Calculated properties

gaseous Sb(SiMe3)Cl2 (name: dichloro(trimethylsilyl)antimony) was studied in ωB97M-V//ωB97X-D3(BJ), where its weight of Sb-centered 5p orbitals in the relaxed anion's excess-electron orbital equals 81 %, its weight of Cl-centered 3p orbitals in the relaxed anion's excess-electron orbital equals 14 % and its root-mean-square radius of the excess electron's orbital at the optimized anion geometry equals 2.0 Å.